r2SCAN meta-GGA predicts that substitutional bismuth on the niobium site (Bi_Nb) in A15 AlNb3 (1 of 24 replaced) has a substitution energy of 0.5 eV.

r2SCAN meta-GGA predicts that GaInAgNaTe4 (space group I-4) has a formation energy of -0.5 eV per atom.